Computed values

compound, symmetry, case, functional, result
Ga2Se2Te, I4_1md, "ε_[001] = +1%, uniaxial", r²SCAN+SOC, strain energy 0.368 meV atom⁻¹; uniaxial stress (tension positive) 0.404 GPa
InLiO4Zn2, I-42m, -, r2SCAN meta-GGA, "isotropic average of the lattice thermal conductivity tensor at 300 K 14.51 W/(m K); phonon thermal conductivity κph in the plane normal to c at 300 K 14.20 W/(m K); κL along the c axis at 300 K 15.13 W/(m K); κl,avg (300 K, no isotope scattering) 14.89 W/(m K)"